Computed values

[r2SCAN+rVV10] HgGeSb₂ [I4̄2d]: product of resistivity and electron mean free path along the least favourable axis = 924 ×10⁻¹⁶ Ω m²
[r2SCAN] BaLaCuSi₃ [Fmmm]: n(Ba 5p) per atom summed over filled states = 6.0, band center ε_5p − E_F of occupied Ba states = -13.17 eV, n(La 5d) per atom summed over filled states = 2.2, band center ε_5d − E_F of occupied La states = -2.02 eV, n(La 4f) per atom summed over filled states = 0.1, band center ε_4f − E_F of occupied La states = -1.85 eV
[r2SCAN] BiAlO₃ [P4mm]: conduction-band effective mass = 0.35 m0
[r2SCAN shifted to the HSE06 gap] Tl₃AsO₄ [P6₃]: threshold energy for direct absorption of 1 per micrometer = 3.95 eV, computed offset of the absorption onset above the band gap = 0.57 eV, threshold energy for direct absorption of 10 per micrometer = 4.09 eV, α at 589 nm (direct transitions only) = 0.00 per μm, theoretical maximum power conversion efficiency of a 0.5 μm thick solar cell from direct absorption = 0.1 %
[r2SCAN+rVV10 shifted to the HSE06 gap] Cs₃Sn₂I₂Cl₅ [I4/mmm]: long-wavelength refractive index = 2.11, clamped-ion dielectric permittivity ε(∞) = 4.47, index of refraction n for 589 nm light = 2.30, long-wavelength refractive-index anisotropy = 0.016, birefringence at 589 nm = 0.061, threshold energy for direct absorption of 1 per micrometer = 1.79 eV
[r2SCAN] TaMn12 [Fmm2]: principal EFG component V_zz at the Ta site = 3.91 ×10²¹ V/m², Ta-site field-gradient asymmetry parameter = 0.65, magnitude of e²qQ/h at the Ta site = 300 MHz, highest Ta NQR frequency = 61.4 MHz
[r2SCAN] BaCaPtGa [Amm2] (remark: metallic, and in good metals electrons carry most of the heat): ratio of bulk to shear moduli (K/G) = 1.75, speed of longitudinal sound waves = 2.80 km s⁻¹, transverse speed of sound = 1.59 km s⁻¹, mean sound velocity v_m = 1.77 km s⁻¹, Debye temperature (Θ_D) = 169 K, κ_ph,min = 0.34 W/(m·K)
[r2SCAN] WB2 [Pmmn]: unscreened Drude plasma energy = 4.49 eV, unscreened plasma energy (minimum over polarisation directions) = 4.03 eV, total solar absorptance of an opaque surface = 48 %, visible transmittance T_vis at a film thickness of 10 nm = 24 %, hyperbolic spectral bandwidth Δ(ħω) = 0.00 eV, mean ε2 over 800–2500 nm (interband only, no Drude term) = 23